Boltzmann equation in r²SCAN+rVV10 run on GaGe₂SbTe₆ in P312, #149 finished: proportion of κ_L due to wave-like phonon tunnelling at 300 K (Boltzmann equation, r2SCAN) = 11.00 %, ratio of κ_L in the most conductive direction to that in the least conductive at 300 K (Boltzmann transport, r²SCAN) = 2.25, smallest eigenvalue of the κ_L tensor at 300 K (r2SCAN-BTE) = 0.68 W/m-K, mean relative phonon linewidth at 300 K (BTE, r2SCAN) = 4.50 %, average lattice thermal conductivity at 300 K from the Boltzmann transport equation with r2SCAN = 1.25 W/m-K